Gd-doped wurtzite AlN with Gd on 16.7% of cation sites, cell relaxed to zero stress, single Al40Gd8N48 SQS, all units switched together via the layered hexagonal phase
functional: r2SCAN+rVV10
remark: not checked against measurements
switching barrier: 266.1 meV per formula unit
energy of the reversed state relative to the start, with the dopants left in place: 7.2 meV per formula unit

Zn in place of one Si atom 3.0 Å below the Co/Si-terminated CoSi(100) surface
functional: rev-vdW-DF2
height of Zn above the clean surface's top atoms: -2.96 Å
displacement of Zn from the lattice site: 0.02 Å
distance from Zn to the nearest Co: 2.40 Å
distance from Zn to the nearest Si: 2.68 Å
Bader charge of Zn: 0.24 e
largest displacement of a host atom: 0.14 Å

Lu-substituted Pbca Hf0.5Zr0.5O2 (antipolar orthorhombic), Lu/(all cations) = 6.25%, compensating O vacancy site fraction = 1.56%, zero pressure, one Hf15Zr15Lu2O63 SQS
functional: r2SCAN+rVV10
effective coordination number of Lu: 6.4
mean bond length of Lu: 2.217 Å
effective coordination number of Hf: 6.8
mean bond length of Hf: 2.133 Å
effective coordination number of Zr: 6.7
mean bond length of Zr: 2.145 Å

dissociation of adsorbed NH3 into adsorbed NH2 and H on Ru(0001) with 1.3 preadsorbed Cp ligands per nm², simulation cell of 1.59 nm² in the surface plane
functional: RPBE//rev-vdW-DF2
remark: the clean surface's cell may differ in width
energy of the transition state less that on the clean surface, both relative to the gas: 0.11 eV

amorphous HfO2 with 6.7 OH per nm², reaction O-H* + SiMe3(NEt2) → O-SiMe3* + HNEt2 (SiMe3(NEt2) = (diethylamino)trimethylsilane), 1.19 nm² cell, gas at 10 Pa
functional: transition-state theory on r2SCAN+rVV10
remark: not checked against measurements; one patch of a glass that a learned potential made
Arrhenius activation energy of desorption of the gaseous product (250 °C): 0.48 eV
log10 of the prefactor of desorption of the gaseous product in s⁻¹ (250 °C): 16.9
log10 of the rate constant of desorption of the gaseous product in s⁻¹ (250 °C): 12.3

gas-phase dissociation SiHMeCl2⁻ → SiMeCl2 + H⁻
functional: ωB97M-V//ωB97X-D3(BJ)
remark: not checked against measurements; the ion is at best metastable
dissociation energy at 0 K: 3.19 eV

the reaction Ti(NH)Cl2* → Ti(HCl)NCl* on N/Ti-terminated TiN(100)
functional: harmonic transition-state theory on RPBE//rev-vdW-DF2
log10 of the forward rate constant in s⁻¹ (200 °C): -15.6
log10 of the forward rate constant in s⁻¹ (300 °C): -10.5
log10 of the forward rate constant in s⁻¹ (400 °C): -6.9
log10 of the backward rate constant in s⁻¹ (300 °C): 12.0

reaction [CoCl(H2O)5]²⁺ ⇌ [CoCl(OH)(H2O)4]⁺ + H⁺ in aqueous solution
functional: DLPNO-CCSD(T)/CBS//B3LYP-D4 plus ωB97M-V/SMD solvation with no outer waters and a literature proton hydration energy
remark: the same calculation in ωB97M-V/SMD missed its lab check; the method's mean absolute error on like measurements is 4.4 log units; a large T1 diagnostic; a closed shell was kept, though an open one is lower; a species may have a lower form
pKa at 25 °C: -2.2

monoclinic Co2Ga7Mg3 [C2/c, monoclinic], after r2SCAN structural relaxation, unit cell with a < c < b
functional: LAK
mean Fermi velocity: 4.37 ×10⁵ m/s

amorphous Si2N2O with 1.7 NH2, 3.4 OH and 3.4 NH per nm², reaction N-H* + BCl3 → N-BCl2* + HCl, 1.18 nm² cell
functional: HSE06-D3(BJ)//r2SCAN+rVV10
remark: r2SCAN+rVV10 missed its lab check on barriers; includes a surface proton's move; its edge-sharing tetrahedra may be unusually reactive; one patch of a glass that a learned potential made; the slab has a lower form
activation barrier (from the adsorbed state): 0.77 eV

*SiBrCl2 → *SiCl2 + *Br on Mo3Si(110) (Si-terminated)
functional: optB88-vdW//rev-vdW-DF2
remark: the same calculation in rev-vdW-DF2 missed its lab check
activation barrier from the adsorbed reactant: 0.23 eV

a-InGaZnO (In:Ga:Zn = 1:1:4), O atom (bonded to 1 Ga and 2 Zn; 3.49 Å from the defect) at an O vacancy holding one H (charge +1; as H on metal; the missing O was bonded to 4 Zn; nearest metals Zn at 2.1 Å, Zn at 2.3 Å, Zn at 2.4 Å, Zn at 2.6 Å and Zn at 3.3 Å)
functional: HSE06 on r2SCAN geometries
remark: such values missed their lab check; a learned potential made the glass; includes a lasting rearrangement of the glass
quadrupole coupling C_Q of ¹⁷O: 4.88 MHz

low-density a-InGaZnO4 (ρ = 5.24 g/cm³), Ga atom (bonded to 4 O at 1.82 to 1.85 Å), pristine, quenched model 7
functional: HSE06 on r2SCAN geometries
remark: such values missed their lab check; a learned potential made the glass; the sign means little, as η is near 1
quadrupole coupling C_Q of ⁷¹Ga: -9.8 MHz

Σ11 (554)/(-1-18)[1-10] asymmetric tilt grain boundary in bcc Mo
functional: PBEsol + Landauer transport
remark: the same calculation in r2SCAN missed its lab check
specific resistance: 1.04 fΩ m²
mean electron reflection probability (incident from the (554) grain): 56.3 %
mean electron reflection probability (incident from the (-1-18) grain): 57.1 %
Landauer conductance per area: 0.5471 ×10¹⁵ S/m²

CCCC* dissociation to 2 C2* on the Al/Ni termination of NiAl(110)
functional: harmonic transition-state theory on optB88-vdW//rev-vdW-DF2
remark: the same calculation in rev-vdW-DF2 missed its lab check on barriers
log10 of the forward rate constant in s⁻¹ (200 °C): 6.2
log10 of the forward rate constant in s⁻¹ (300 °C): 7.2
log10 of the forward rate constant in s⁻¹ (400 °C): 8.0
log10 of the backward rate constant in s⁻¹ (300 °C, per site at unit coverages): 1.2

ring-C6 adsorbed on Al/Sc-terminated Al3Sc(111), ring-C6: a ring of bare carbon atoms
functional: optB88-vdW//rev-vdW-DF2
remark: the same calculation in rev-vdW-DF2 missed its lab check
formation energy (against CH4(g) and H2(g)): 9.18 eV

SiO2(101) (α-cristobalite, single SiOH: 4.9 nm⁻²), C atom (in C4H11NSi; bonded to 2 H, N and C; one of 2 alike) of the adsorbed product of the step O-SiH2(NEt2)* + H → O-SiH(NEt2)* + H2 (earlier: SiH2(NEt2)2 binds at O-H and loses NEt2 as HNEt2), adsorbed at an areal density of 0.61/nm²
functional: PBEsol ΔSCF on r2SCAN+rVV10 geometries
remark: its lab check passed, but had no case like this; the product may have lower forms
core-level C 1s binding energy (from the vacuum level of the adsorbate-free surface, calibrated to one measured line): 291.18 eV

1,2,4-triazole adsorbed on Si(100)-(2×1), with one H on each dimer atom, intact molecule, surface coverage 0.85 nm^-2
functional: r2SCAN+rVV10
net Bader charge on the adsorbate: 0.01 e
vacuum level shift on adsorption: -0.57 eV

wet-etch step in which aqueous F⁻ breaks the Si-H bond on silicon (modeled as the cluster Si(SiH3)F2-H), 3 additional explicit water molecules, 1 M etchant, associative pathway, not the lowest path found
functional: LC-ωPBE-D3(BJ)/SMD//B3LYP-D4
remark: this method missed its lab check
Gibbs energy barrier at 25 °C (largest rise from the reactants or any minimum reached first): 106.0 kJ/mol

reaction Hf(N(CH3)2)(NH)* + H* → Hf(NH)* + HN(CH3)2* on Hf/N-terminated HfN(100)
functional: harmonic transition-state theory on rev-vdW-DF2
remark: this method missed its lab check on barriers; the program warned about an electronic state; the saddle is only one stage's, and another may be higher; DFT didn't follow the whole path
log10 of the forward rate constant in s⁻¹ (200 °C, per site at unit coverages): -11.5
log10 of the forward rate constant in s⁻¹ (300 °C, per site at unit coverages): -7.0
log10 of the forward rate constant in s⁻¹ (400 °C, per site at unit coverages): -3.9
log10 of the backward rate constant in s⁻¹ (300 °C, per site at unit coverages): 7.1

short-circuited Mo(110)/HfO2(001)/Mo(110) capacitor with a polar Pca2_1 film, 6 cation layers thick, bcc Mo strained to match the film, single domain with abrupt interfaces, polarization relative to cubic fluorite
functional: PBEsol on r2SCAN+rVV10 geometries
remark: the same calculation in HSE06 missed its lab check; the film is so thin that its interfaces distort its middle
electron barrier (interface that the polarization points away from): 1.71 eV
electron barrier (interface that the polarization points toward): 1.90 eV
hole barrier (interface that the polarization points away from): 2.73 eV
hole barrier (interface that the polarization points toward): 2.54 eV

substitutional Zr on the Hf site in freestanding 1T-HfSe2 monolayer
functional: r2SCAN+rVV10
most stable charge with Fermi level in mid gap: 0.00 e

Mo-site Cr in free-standing 2H-MoTe2 single layer
functional: r2SCAN+rVV10
most stable charge with Fermi level in mid gap: 0.00 e

Ti substituting for Si at the (211) twin boundary in C11b WSi2, substituted for Si where the boundary is most open, one solute atom per 0.85 nm² of grain boundary
functional: r2SCAN
remark: not checked against measurements
segregation energy from a substitutional site in bulk WSi2 (negative if bound): -2.45 eV